AlMg [R-3m], (10-10) surface plane, d_slab = 5.3 Å | PBE | work function: 3.92 eV
Sn3GeSe4 [Cm] | rev-vdW-DF2 | lattice constant a: 7.405 Å | lattice constant b: 7.361 Å | lattice constant c: 8.090 Å | density: 5.698 g/cm³ | mean distance to the nearest neighbour: 2.753 Å | β of the conventional cell: 100.2 °
ZnSiAsSb [R3m], neutral point defect Zn(i), 28-atom supercell | PBEsol | density of states within about 0.4 eV of the Fermi level: 0.175 states/eV per atom
karrooite (Ti2MgO5), (001) surface plane, d_slab = 4.9 Å | LDA | calculated smallest direct gap: 3.005 eV [experiment: bulk Ti2MgO5 (pseudobrookite, Cmcm): band gap 3.4 eV]
GeSi2N4 [P21/m], (010) surface, 4.4 Å film | PBE0@PBE | electron affinity: 4.48 eV
Hf6AlSiC4 [P-6m2], neutral Si interstitial, 36-atom cell, from the pure elements | PBE | defect formation energy: 0.08 eV
C11b WSi2, (110) surface plane, d_slab = 11.3 Å | PBE | work function: 4.29 eV [experiment: WSi2 (I4/mmm): work function 4.62 eV]
Cu3Au-type Pt3Mn, (111) surface plane, d_slab = 8.9 Å | PBE | net moment: 1.10 μB per atom
Ge4SnSiN8 [R3m] | PBE | mean electronic relative permittivity: 6.620 | long-wavelength refractive index (mean over directions): 2.573
Ru2TaTi [Fm-3m], (110) surface plane, d_slab = 8.8 Å | PBEsol | surface energy: 2.46 J/m²
YNbO4 [P2/c], (001) surface, 7.9 Å film | PBEsol | electron affinity: 3.65 eV
rutile VO2, point defect Hf(V), substituted fraction x = 1/8 | PBE | density of states within about 0.4 eV of the Fermi level: 0.458 states/eV per atom | spin polarisation near the Fermi level: 87.79 % | net spin moment of the cell: 7 μB | largest spin moment on one atom: 0.921 μB